We ran PBEsol on r²SCAN+rVV10 geometries on perovskite-phase SrTiO3 with Mg occupying 1 of the Sr sites in 8 formula units (stress-free, space group Amm2, pseudocubic axes a ≤ b ≤ c) (remark: not checked against measurements) and found that its average BEC of Ti along a is 6.96 e, its avg. Ti Born effective charge (BEC, bb component) is 6.21 e, its average dynamical effective charge of titanium in the c direction is 6.21 e, its average BEC of O along a is -3.13 e, its avg. O Born effective charge (BEC, bb component) is -2.92 e and its average dynamical effective charge of oxygen in the c direction is -2.92 e. We ran HSE06 on an interstitial nitrogen atom (N_i) in β-Ga2O3 (C2/m, monoclinic) (charge +2, spin 1/2, about C1 symmetry, nucleus: Ga with 6 O at 1.90 to 2.05 Å, 2.77 Å from the atom with the most spin) (remark: the isotropic part lacks core polarization) and found that its isotropic hyperfine parameter a(⁶⁹Ga) is 126 MHz and its axial hyperfine coupling constant b of ⁶⁹Ga (with A∥ = a + 2b) is 7.44 MHz. When the reaction Cl* + BuSH → SBu* + HCl (BuSH = butanethiol) on Si(100)-(2×1), with one Cl on each dimer atom (1.18 nm² cell, gas at 10 Pa) is calculated with transition-state theory on HSE06-D3(BJ)//r²SCAN+rVV10 (remark: r2SCAN+rVV10 missed its lab check on sticking probabilities; the saddle covers only part of the step), the Arrhenius activation energy of the reaction from the adsorbed state at 250 °C is 0.67 eV, the base-10 logarithm of the unimolecular rate constant from the adsorbed state in s⁻¹ at 250 °C is 4.4, the log10 of the backward rate constant (s⁻¹) at 250 °C is 9.6 and the decadic logarithm of the reaction probability per incident molecule at 250 °C is -9.4. We ran r²SCAN+rVV10 on an O atom (in C7H11HfO2; bonded to C and Hf; accepting an H bond from O) of the adsorbed product of the step O-Hf(MeCp)2(OMe)* + H2O → O-Hf(MeCp)(OH)(OMe)* + MeCpH (earlier: Hf(MeCp)2Me(OMe) binds at O-H and loses Me as CH4) on α-cristobalite SiO2(101) with 4.9 single silanols per nm² (coverage 0.61 per nm²) (remark: the product may have lower forms) and found that its bond distance R(O–C) is 1.41 Å, its bond distance R(O–Hf) is 1.94 Å, its r(H···A) as hydrogen-bond acceptor from O–H is 1.87 Å and its vertical offset Δz from the highest non-H atom of the pre-adsorption surface is 1.6 Å. We ran r²SCAN on an O atom (bonded to 4 Zn; 2.35 Å from the defect) at an O vacancy (charge +2; the missing O was bonded to 4 Zn; nearest metals Zn at 2.0 Å, Zn at 2.4 Å, Zn at 2.4 Å, Zn at 2.5 Å and Zn at 3.2 Å) in amorphous In-Zn-O with In:Zn = 1:5 (remark: such values missed their lab check; a learned potential made the glass; includes a lasting rearrangement of the glass; the sign means little, as η is near 1) and found that its ¹⁷O quadrupole coupling constant (C_Q) is -2.81 MHz and its asymmetry parameter of the nuclear quadrupole interaction is 0.91. We ran HISS on interstitial O in amorphous In-Ga-Zn-O with an In:Ga:Zn atomic ratio of 1:1:2 (at a site where it rests at charge 0 as a peroxide ion, with O bonded to Ga at 2.13 Å, Zn at 2.16 Å, In at 2.22 Å, and O bonded to Ga at 1.91 Å, Zn at 2.10 Å, Zn at 2.11 Å, Fermi level at the conduction band minimum, against ½O2) (remark: a learned potential made the glass; not checked against measurements, and a related check on crystals missed; a single hole may be bound too weakly; one site in one model) and found that its E_f (q = -1) is 0.05 eV. When a complex of magnesium substituting for gallium and a gallium vacancy (Mg_Ga–V_Ga) in hexagonal GaN (charge -1, spin 3/2, about C1 symmetry, nucleus: N with 2 Ga at 1.89 Å and 1 Mg at 2.01 Å, with the most spin) is calculated with HSE06, the ¹⁴N Fermi contact hyperfine constant is 11.0 MHz, the nitrogen-14 anisotropic hyperfine parameter (A∥ − a)/2 is 12.5 MHz, the CQ(¹⁴N) is 4.86 MHz, the nuclear quadrupole coupling asymmetry η is 0.56, the net unpaired spin inside the atomic Voronoi polyhedron is 0.848 electrons and the l = 0 projected spin population in the atom's PAW sphere is 0.022 electrons. When a shorted capacitor of polar (Pca21) Hf0.5Zr0.5O2 (111) between Ru(0001) electrodes (6 cation planes thick, ordered alloy, hcp Ru strained to fit the film, abrupt single-domain model, polarization counted from cubic fluorite, with Y in place of all the outermost cations and 1/2 O removed for each outermost cation at its top interface, polarized toward the top interface) is calculated with HSE06 band edges on the r²SCAN+rVV10 line-up (remark: this method missed its lab check), the n-type SBH (polarization away from the interface) is 2.19 eV, the φBn at the interface where P points from the film into the electrode is 2.48 eV, the Schottky barrier for holes ΦBp (P away from the contact) is 3.49 eV and the hole Schottky barrier height with polarization pointing toward the interface is 3.21 eV. When the Al[N(CH3)2]3Br adsorbate on the Al-terminated Al3Ti(110) slab is calculated with optB88-vdW//rev-vdW-DF2 (remark: the same calculation in rev-vdW-DF2 missed its lab check), the energy of formation from Al(s), HBr(g), CH4(g), NH3(g) and H2(g) is 0.51 eV. When a Zn atom (bonded to 3 O; to 4 O without the defect; 2.45 Å from the defect) at an O vacancy holding two H (charge +2; as one H on metal and a hydroxyl; the missing O was bonded to 1 Ga and 2 Zn; nearest metals Ga at 1.8 Å, Zn at 2.5 Å, Zn at 2.8 Å, In at 3.1 Å and Ga at 3.7 Å) in amorphous InGaZnO4 of low density (4.75 g/cm³) is calculated with r²SCAN (remark: such values missed their lab check; a learned potential made the glass), the ⁶⁷Zn quadrupolar coupling constant C_Q is 51.7 MHz and the asymmetry parameter of the nuclear quadrupole interaction is 0.26. We ran harmonic transition-state theory on RPBE//rev-vdW-DF2 on the reaction Ru(CH2CHCHCH2)(PhEt)* → Ru(CH2CHCCH2)(PhEt)* + H* on Ru(10-15) (PhEt: ethylbenzene) and found that its log10 k_fwd (s⁻¹) at 200 °C is 5.7, its log10 k_fwd (s⁻¹) at 300 °C is 6.9, its log10 k_fwd (s⁻¹) at 400 °C is 7.7, its log10 of the reverse reaction rate per site in s⁻¹ at unit coverages and 300 °C is -1.9 and its log10 of the probability of reaction per surface impingement from the gas at 300 °C is 0.0. We ran CCSD(T) with measured sublimation enthalpies on the reaction MoOF4(g) + 3 CH3CH2OH(g) → Mo(s) + 3 CH3CHO(g) + H2O(g) + 4 HF(g) and found that its enthalpy change of the reaction at 298 K is 1.70 eV. We ran ωB97M-V//ωB97X-D3(BJ) on gaseous CoCl3⁺ (rearranged, cation of: cobalt trichloride) and found that its spin degeneracy of the electronic ground state is 4. When the bcc Mo(110) / 7.1 N atoms per nm² / bcc W(110) junction (listed from the bottom up, strained by up to 0.3%, close-packed rows parallel) is calculated with PBEsol + Landauer transport (remark: the same calculation in r2SCAN missed its lab check on sharp joins of pure metals; an idealized interface), the specific resistance is 0.985 fΩ m², the average reflection probability R for electrons incident from the lower Mo side is 57.3 %, the mean reflection coefficient for electrons arriving from the top W layer is 42.8 % and the ballistic Landauer conductance per unit area is 0.5080 ×10¹⁵ S/m². When the dissociation of adsorbed Al(CH3CH(CH2)CH3)Cl2 into adsorbed AlCl2 and adsorbed CH3CH(CH2)CH3 on Al/Ni-terminated NiAl(110) is calculated with harmonic transition-state theory on RPBE//rev-vdW-DF2, the log10 k_fwd (s⁻¹) at 200 °C is 5.1, the log10 k_fwd (s⁻¹) at 300 °C is 6.5, the log10 k_fwd (s⁻¹) at 400 °C is 7.4, the log10 of the reverse reaction rate per site in s⁻¹ at unit coverages and 300 °C is 9.6 and the log10 of the probability of reaction per surface impingement from the gas at 300 °C is -8.2. When an asymmetric Σ3 (44-5)/(-2-27) grain boundary with a [1-10] tilt axis in bcc W is calculated with r²SCAN + Landauer transport (remark: this method missed its lab check; may not be converged), the specific resistance is 1.14 fΩ m², the average electron reflection coefficient, incident from the (44-5) grain is 48.8 %, the average electron reflection coefficient, incident from the (-2-27) grain is 50.0 % and the ballistic Landauer conductance per unit area is 0.4318 ×10¹⁵ S/m². When the reaction chain-C6* → 2 CCC* on Si-terminated tetragonal WSi2(112) (chain-C6: a chain of bare carbon atoms) is calculated with harmonic transition-state theory on RPBE//rev-vdW-DF2 (remark: the surface itself rearranges), the log10 of the reverse reaction rate per site in s⁻¹ at unit coverages and 300 °C is -6.2. When a single gas-phase pair of neutral Zn and Ta atoms (lowest electronic state found) is calculated with scalar-relativistic r²SCAN, the excitation energy from the lowest to the next electron configuration found at 1.1 Å is 0.34 eV, the excitation energy from the lowest to the next electron configuration found at 1.2 Å is 0.40 eV, the excitation energy from the lowest to the next electron configuration found at 1.3 Å is 0.42 eV, the excitation energy from the lowest to the next electron configuration found at 1.4 Å is 0.37 eV, the excitation energy from the lowest to the next electron configuration found at 1.5 Å is 0.29 eV and the excitation energy from the lowest to the next electron configuration found at 1.6 Å is 0.25 eV. When dissociative ionization of gaseous RuHCl into RuH + Cl⁺ + 2 e⁻ by electron impact is calculated with B2GP-PLYP-D3(BJ)//ωB97X-D3(BJ) (remark: not checked against measurements; a ground state's spin is unsure), the 0 K thermochemical threshold energy is 16.32 eV. We ran LDA on polar orthorhombic (Pca21) ZrO2 with Sc on 6.25% of the cation sites and compensating vacancies on 1.56% of the O sites ((001) film at -3% biaxial strain, one quasi-random Zr30Sc2O63 cell, single domain, axis 1 the long one and 3 along the polarization as counted from fluorite) (remark: not checked against measurements; functionals disagree widely) and found that its piezoelectric tensor element e33 is -0.56 C/m2. When Zr3O (R-3c, rhombohedral) is calculated with r²SCAN+rVV10//rev-vdW-DF2 (remark: not checked against measurements), the harmonic formation enthalpy at 298 K relative to solid Zr and gaseous O2 at 1 bar is -1.566 eV atom⁻¹. When an In atom (bonded to 6 O at 2.03 to 2.33 Å) in amorphous In-Ga oxide (In:Ga = 3:1) (defect-free, quenched sample 1) is calculated with LAK on r²SCAN geometries (remark: such values missed their lab check, which had only other elements; a learned potential made the glass), the C_Q(¹¹⁵In) is 197 MHz. When dissociative ionization of gaseous GaH2(NH3) by electron impact to give GaH2 + NH3⁺ + 2 e⁻ is calculated with PBE0-D3(BJ)//ωB97X-D3(BJ) (remark: not checked against measurements), the 0 K thermochemical threshold energy is 10.73 eV. We ran rev-vdW-DF2//r²SCAN+rVV10 on the reaction HCl(g) → HCl(surface, split or whole) on rearranged bare monoclinic HfO2(001) after adsorption of 8.5 HCl/nm² (1.05 nm² cell) (remark: not checked against measurements; a rebuilt layer, which a real surface needn't reach) and found that its mean ΔE_rxn from zero up to this coverage is -1.26 eV and its mean differential reaction energy over the coverage step from 5.7 per nm² to this coverage is -0.75 eV.